Computed values

crystal  symmetry  system  method  remark  result
MnAu2Ga  Fm-3m  (110) surface, 4.5 Å film  HSE06 hybrid DFT  doubtful  spin polarisation near the Fermi level -17.11 %
orthorhombic TaVMn  No. 74  neutral vanadium-on-Ta antisite defect, 36-atom cell  r2SCAN meta-GGA  doubtful  spin polarisation near the Fermi level 21.62 %; net spin moment of the cell 9.47 μB; largest spin moment on one atom 1.782 μB